{"formula": "NiVO4", "sg": "C2/c", "xc": "PBEsol", "enthalpy of formation [eV per atom]": -1.7}
{"formula": "Pd3AgZn", "sg": "C2/m", "case": "neutral Ag-on-Zn antisite, 30-atom cell", "xc": "r2SCAN", "near-Fermi-level density of states (DOS, window half-width ≈ 0.4 eV) [states/eV per atom]": 0.446}
{"formula": "Pb3SnS4", "sg": "P21/m", "case": "neutral missing S atom (next to 5 Pb and 1 Sn), 32-atom cell, chemical potentials of the pure elements", "xc": "LDA", "remark": "doubtful: it includes the strain energy of another functional's geometry", "formation energy [eV]": 2.9}
{"formula": "ordered Y2Co2In0.5Ga0.5", "sg": "C2", "xc": "r²SCAN+rVV10", "enthalpy of formation [eV per atom]": -0.3}
{"formula": "CaSn2Se3", "sg": "C2/m", "xc": "PBEsol", "remark": "doubtful: it relaxed to a cell whose proportions differ from the given one's by over 8%", "calculated bandgap [eV]": 0.3}
{"formula": "In3AlGa2P6", "sg": "Cm", "xc": "r2SCAN", "mean atomic volume [A^3/atom]": 23}
{"formula": "VHf2NbC4(010) surface", "sg": "C2/m", "case": "thickness t = 4.7 Å", "xc": "GAM", "near-Fermi-level density of states (DOS, window half-width ≈ 0.2 eV) [states/eV per atom]": 0.520}
{"formula": "LaNiAl", "sg": "P21/c", "case": "Sn-on-Al substitution, substitution level 1/8", "xc": "r2SCAN", "lattice parameter along the a axis [angstrom]": 6.027, "b-axis length [angstrom]": 6.452, "lattice parameter c [angstrom]": 8.202, "average nearest-neighbor distance at the 3-coordinate dopant site [angstrom]": 2.541, "atomic volume change ΔΩ/Ω0 [%]": 1.310}
{"formula": "Zr4RhCu3", "sg": "R-3m", "case": "neutral Cu-on-Zr antisite (8-fold site), 32 atoms per supercell", "xc": "r2SCAN", "average outward displacement of the defect's nearest neighbors [angstrom]": -0.063, "largest atomic shift in the host crystal [angstrom]": 0.298}
{"formula": "Co2Ni2InSnSb2", "sg": "Pmm2", "xc": "HSE06", "near-Fermi-level density of states (DOS, window half-width ≈ 0.4 eV) [states/eV per atom]": 0.352, "shear modulus (VRH average) [GPa]": 53.81, "VRH-averaged elastic modulus E [GPa]": 141.8, "maximum zone-centre phonon frequency ω_max of the modelled cell [cm⁻¹]": 273.9, "mixing energy relative to CoNiInSb and CoNiSnSb in the Pmma structure [meV atom⁻¹]": 77.59, "Voigt-Reuss-Hill Poisson ratio ν_VRH": 0.317}
{"formula": "CaGa2SnO6", "sg": "R-3", "xc": "PBEsol", "shear modulus (VRH average) [GPa]": 59.48, "VRH-averaged elastic modulus E [GPa]": 152.1, "second-order elastic constant C11 [GPa]": 279.8, "second-order elastic constant C12 [GPa]": 102.3, "second-order elastic constant C13 [GPa]": 48.12, "second-order elastic constant C33 [GPa]": 145.3}
{"formula": "Ag2HgSiS4", "sg": "Pmn21", "case": "Au substituting for Hg, 1 in 4", "xc": "r2SCAN", "substitution energy E_sub [eV]": 1.2}
{"formula": "MgZrSb", "case": "thin (100)-oriented layer, ~11 Å thick, indexed on the ordered crystal's axes", "xc": "r2SCAN", "near-Fermi-level density of states (DOS, window half-width ≈ 0.2 eV) [states/eV per atom]": 0.420}
{"formula": "Ta3Mo2Rh", "sg": "P4/mmm", "xc": "PBEsol", "remark": "without LO-TO splitting", "ω_max(Γ) [cm⁻¹]": 249}
{"formula": "Rb2NaRhCl6(10-10) surface", "sg": "P-3m1", "case": "thickness t = 6.0 Å", "xc": "PET-OMat-S (machine-learned potential)", "γ_surf [J/m^2]": 0.1}
{"formula": "RbNa2NiO2(100) surface", "sg": "I4/mmm", "case": "thickness t = 9.3 Å", "xc": "PBEsol", "γ_surf [J/m^2]": 0.4}